an adatom of F on free-standing monolayer WSe2 (2H) under 2% biaxial compression / HSE06 (remark: a charge is only barely stable; such values missed their lab check) / donor level (1+/0) above Ev: 0.04 eV / donor level (1+/0) below Ec: 2.11 eV / (+1/0) transition level referenced to vacuum: -5.36 eV